{"formula": "cubic diamond (C)", "case": "pair made of substitutional boron and substitutional magnesium (B(C)–Mg(C)), charge 0, spin 1/2, about Cs symmetry, nucleus: C with 4 C at 1.53 to 1.55 Å, 2.34 Å from the atom with the most spin, mean of 2 alike", "xc": "DFT-HSE06", "smallest-magnitude principal component of the carbon-13 HFC tensor [MHz]": 22.6, "middle principal component of the carbon-13 HFC tensor (ordered by magnitude) [MHz]": 22.8, "largest-magnitude principal component of the carbon-13 HFC tensor [MHz]": 38.6, "core-polarization contribution to the ¹³C isotropic hyperfine coupling constant [MHz]": -5.04}
{"formula": "clean Ru(0001)", "case": "band of the rock of CH3 bonded to three Ru (the lower in wavenumber of 2 such; one mode per cell) at the reacting site after the step SiMe3* → SiMe2* + Me* (earlier: SiMe3(NMe2) dissociates at its bond to NMe2), A_cell = 1.0 nm²", "xc": "rev-vdW-DF2", "remark": "not checked against measurements; the product may have lower forms", "IR band intensity per simulation cell (electric field along the surface normal) [km/mol]": 0.0}
{"formula": "interstitial H near the Ge(110)/GeO2 interface", "case": "on the a-GeO2 side, 1.3 Å from interface 2, bonds to O: 1 at charge +1, 1 at charge -1", "xc": "TASK", "remark": "one site in one model; a metastable level in HSE06; its rebonding leaves an atom further out short of a bond; the H stays a proton, with its electrons on the stack's own atoms; the same calculation in HSE06 missed its lab check", "+1/0 CTL with respect to the VBM of Ge [eV]": 0.46}
{"formula": "wurtzite GaN", "case": "pair made of fluorine at the nitrogen position and scandium at the gallium position (F(N)–Sc(Ga)), total magnetization (μB): 0 for q = +2, 1 for q = +1", "xc": "HISS", "remark": "one charge is never the lowest (negative U); this method missed its lab check", "(2+/+) level relative to the valence band maximum [eV]": 3.17, "(2+/+) level's depth below the conduction band minimum [eV]": 0.89}
{"formula": "reaction Ir(EtCp)(chd)* + H* → Ir(chd)* + EtCpH* on Ir(211)", "case": "EtCpH: 1-ethylcyclopentadiene, chd: 1,3-cyclohexadiene", "xc": "harmonic transition-state theory on r²SCAN+rVV10//rev-vdW-DF2", "remark": "the same calculation in rev-vdW-DF2 missed its lab check on barriers; close to its periodic image, so may depend on the cell's size; a lower path, on which other bonds change too, may exist; a much lower path may exist; only an estimate, as no saddle converged", "log10 k_b (s⁻¹ per site, unit coverages) at 300 °C": -15.2}
{"formula": "a shorted capacitor of polar (Pca21) Hf0.5Zr0.5O2 (001) between Ti-ended TiN(111) electrodes", "case": "8 cation planes thick, ordered alloy, rock-salt TiN strained to fit the film, abrupt single-domain model, polarization counted from cubic fluorite, with Ta in place of all the outermost cations and 1/2 O added for each outermost cation at its top interface, polarized away from the top interface, at the interface that the polarization points toward", "xc": "r²SCAN+rVV10", "remark": "not checked against measurements; the film became distorted at an interface; the film reconstructed here", "surface density of contacts between the film's Zr and the electrode's Ti [per nm²]": 13.9, "shortest contact distance between film Zr and electrode Ti atoms [Å]": 2.89, "average Zr(film)–Ti(electrode) bond length [Å]": 3.37}
{"formula": "reaction Ru(CO)* → Ru* + CO* on Al-terminated RuAl(100) precovered with 16.7 O per nm²", "case": "lateral cell area: 1.07 nm²", "xc": "optB88-vdW//rev-vdW-DF2", "remark": "the same calculation in rev-vdW-DF2 missed its lab check on clean surfaces' barriers; the surface itself rearranges; the layer rearranges into a lower form than its reference; the layer has a lower arrangement that the search missed; counts from the reactant's rearranged layer; the top may be too high, as its layer is in a higher form than the reactant's; only an estimate, as no saddle converged", "barrier height from the adsorbed reactant to the transition state [eV]": 1.44}
{"formula": "β-Si3N4(0001) with 6.0 OH and 6.0 NH per nm²", "case": "ordered monolayer of the silanetriol C11H24O3Si (O-H* + R-Si(OH)3 → O-Si(OH)2R* + H2O, R = undec-10-enyl), 4 molecules per nm², 2 per cell", "xc": "r²SCAN+rVV10 on rev-vdW-DF2 geometries", "remark": "this kind of calculation missed its lab check; such changes were mostly too negative; the silanes aren't cross-linked", "Φ_coated − Φ_uncoated (step in E_vac at zero band bending) [eV]": -1.21}
{"formula": "uncoated wurtzite-phase ZnO (10-10)", "case": "ordered monolayer of the thiol C7H8S (R-SH → RS* + H*, R = benzyl, H* on a surface anion)", "xc": "rev-vdW-DF2", "remark": "this kind of calculation missed its lab check", "grafting density giving the lowest per-molecule energy (of 2.39, 2.98 and 3.98) [molecules/nm²]": 2.39}
{"formula": "NiCp(NO) adsorbed on Ni/Si-terminated NiSi(111) precovered with 2.6 H per nm²", "case": "lateral cell area: 1.16 nm²", "xc": "r²SCAN+rVV10//rev-vdW-DF2", "remark": "the same calculation in rev-vdW-DF2 missed its lab check on clean surfaces", "adsorption energy E_ads (negative = bound) [eV]": -2.84, "coverage-induced change in adsorption energy from the clean surface (positive if weaker) [eV]": 0.43}
{"formula": "indium zinc oxide (amorphous, 1 In per 5 Zn)", "case": "Zn atom (bonded to 4 O at 1.95 to 2.06 Å), undefected host, quenched structure no. 5", "xc": "DFT-r2SCAN", "remark": "such values missed their lab check; a learned potential made the glass", "⁶⁷Zn quadrupole coupling C_Q (eQV_zz/h) [MHz]": 17.8, "electric-field-gradient (EFG) asymmetry η": 0.56}
{"formula": "gaseous AlCl3(CO)", "case": "name: carbonyltrichloroaluminium", "xc": "binary-encounter-Bethe (BEB) theory on G0W0 levels//ωB97X-D3(BJ)", "remark": "this method missed its lab check", "maximum total electron ionization cross section σ_max [Å²]": 15.2}
{"formula": "the aqueous cleavage of the Si-B bond of SiH2(OH)-BH3⁻ (a cluster model of boron-doped silicon) by F⁻ with NH4⁺", "case": "3 further explicit waters, etchant at 1 mol/L, its parts already together, direct path with no adduct", "xc": "DLPNO-CCSD(T)/CBS//B3LYP-D4 plus ωB97M-V/SMD solvation", "remark": "this method missed its lab check", "Gibbs free energy of the reactant complex relative to the separated reactants at 25 °C [kJ/mol]": 26.1, "G(TS1) − G(separated reactants), 2 H transfers, 25 °C [kJ/mol]": 127.4, "Gibbs free energy change from the isolated reactants to the first intermediate, in which the bond remains intact, at 25 °C [kJ/mol]": 58.7, "free energy of the second transition state (2 hydrogen transfers) with respect to the isolated reactants at 25 °C [kJ/mol]": 72.0, "relative Gibbs free energy of intermediate 2 vs. separated reactants, target bond still intact, at 25 °C [kJ/mol]": 51.9, "Gibbs energy of the third transition state relative to the separated reactants (Si-F forms and Si-B breaks, 25 °C) [kJ/mol]": 63.3}
{"formula": "O vacancy decorated with 2 F atoms near the amorphous HfO2/amorphous SiO2 interface", "case": "5.5 Å from interface 1 on the amorphous HfO2 side", "xc": "DFT-r2SCAN", "remark": "one site in one model; a lower structure may be missing; not checked against measurements", "ΔE_pass relative to F2 molecules, E_F at mid-gap of a-HfO2 (negative = exothermic) [eV]": -9.02, "passivation energy from 2 HF with H2 as by-product, negative when exothermic, Fermi level mid-gap in amorphous HfO2 [eV]": -3.38}
{"formula": "Ni2Si", "sg": "Pnma", "case": "He trapped at a vacancy of Ni, the lowest of the inequivalent Ni sites", "xc": "RPBE on rescaled r²SCAN geometries", "remark": "not checked against measurements; includes the vacancy's move to another kind of site", "log₁₀(N_vac/N_host) for a trapped He fraction of 0.5 at T = 100 °C": -38.2, "log₁₀(N_vac/N_host) for a trapped He fraction of 0.5 at T = 400 °C": -21.4, "log₁₀(N_vac/N_host) for a trapped He fraction of 0.5 at T = 800 °C": -13.7}
{"formula": "clean Ni(111)", "case": "ordered monolayer of the carboxylic acid C12H24O3 (R-COOH → RCOO* + ½ H2, R = 11-hydroxyundecyl)", "xc": "r²SCAN+rVV10 on rev-vdW-DF2 geometries", "remark": "not checked against measurements; a small difference, which magnifies errors", "differential reaction energy per molecule from 3.85 to 4.81 molecules/nm² (negative = favorable) [eV]": -2.0, "differential reaction energy per molecule from 4.81 to 5.50 molecules/nm² (negative = favorable) [eV]": -2.2}
{"formula": "4H-CSi", "case": "iron interstitial (Fe(i)), 4H, q = -2", "xc": "HSE06 (partly with r²SCAN force constants) + T-matrix", "remark": "not checked against measurements; the defect's scattering is probably a little low; a charged defect's resonance can depend on the cell's size; from a small supercell, whose images affect the defect strongly", "lowest phonon scattering resonance frequency (sharp or broad) from phase-shift analysis [THz]": 7.2}
{"formula": "amorphous Ga-Zn oxide (Ga:Zn = 1:1)", "case": "Zn atom (neighbours O at 1.87, 1.94 and 1.96 Å; nearest metal Zn at 2.85 Å; 2.32 Å from the defect) at interstitial H (charge +1; as a hydroxyl; nearest metals Zn at 2.3 Å, Zn at 2.3 Å, Ga at 2.4 Å, Zn at 2.5 Å and Ga at 3.0 Å)", "xc": "r²SCAN ΔSCF", "remark": "not checked against measurements; a learned potential made the glass; without the cell's charged background, about 0.2 eV higher per unit of positive charge", "Zn 2p BE shift vs. mean Zn BE of the defect-free film [eV]": 0.91}
{"formula": "CuAl2", "sg": "I4/mcm", "case": "K on Al's site", "xc": "optB86b-vdW on r²SCAN geometries", "remark": "not checked against measurements", "dissolution energy of K with elemental bulk K and Al as reference states [eV]": 2.30}
{"formula": "bilayer of GaSe-type Ga2SSe (S-Ga-Ga-Se from the bottom) on PtSe2 sliding from AbC AccA to AbC BaaB stacking", "case": "stacking written from the bottom layer up, anion sites capitalized, lattice mismatch fully accommodated by strain", "xc": "rev-vdW-DF2", "remark": "not checked against measurements; sensitive to the choice of valence shells", "interlayer binding energy (in AbC BaaB stacking) [meV/Å²]": 17.10, "ΔE_s per unit cell, starting from AbC BaaB stacking [meV per unit cell]": 20.12, "sliding barrier per area (out of AbC BaaB stacking) [meV/Å²]": 1.695, "per-cell sliding energy barrier out of AbC AccA stacking [meV per unit cell]": 16.15, "peak interlayer shear stress (out of AbC BaaB stacking) [MPa]": 386}
{"formula": "α-cristobalite SiO2(101) surface with 4.9 single silanol groups per nm²", "case": "surface O atom (bonded to H and Si, and to Cu of the adsorbate; level with the adsorbate-free surface's top heavy atom) beside the adsorbed product of the step O-H* + Cu(dmap)2 → O-Cu(dmap)* + Hdmap (dmap = 1-dimethylamino-2-propoxo), θ = 0.61 nm⁻²", "xc": "r²SCAN+rVV10", "remark": "the product may have lower forms", "O–H bond length [Å]": 0.97, "O–Si bond length [Å]": 1.65, "O(surface)-Cu(adsorbate) bond distance [Å]": 2.24}
{"formula": "an α-In2Se3-type monolayer of Al2O3", "case": "in a form that is polar, but stacked as AbBaC, on its own relaxed lattice", "xc": "DFT-r2SCAN", "remark": "not checked against measurements", "ΔE relative to the polar phase [meV per 5-atom cell]": 6.64}
{"formula": "the reaction Mo((CH3)3CN)2(N(CH3)2)2* → Mo((CH3)3CN)(N(CH3)2)2* + (CH3)3CN* on Mo(321) precovered with 5.4 CO per nm²", "case": "1.67 nm² cell", "xc": "harmonic transition-state theory on optB88-vdW//rev-vdW-DF2", "remark": "the same calculation in rev-vdW-DF2 missed its lab check on clean surfaces' barriers; the barrier may be far too high, as the path may not begin at the reactant's lowest pose; the layer rearranges into a higher form than its reference, and a lower one may exist; may be too fast, as any rise to the separated fragments isn't counted", "log10 of the forward rate constant in s⁻¹ at 200 °C": 4.6, "log10 of the forward rate constant in s⁻¹ at 300 °C": 5.8, "log10 of the forward rate constant in s⁻¹ at 400 °C": 6.6, "base-10 logarithm of the reaction probability per incident gas molecule at 300 °C, if not blocked by the layer": 0.0}
{"formula": "tetragonal rutile O2Sn", "case": "pair made of indium at the tin position and nitrogen at the oxygen position (In(Sn)–N(O)), charge +3, spin 1/2, about C1 symmetry, nucleus: Sn with 6 O at 2.02 to 2.35 Å, 3.38 Å from the atom with the most spin", "xc": "r²SCAN on HSE06 geometries", "net unpaired spin inside the atomic Voronoi polyhedron [electrons]": 0.002}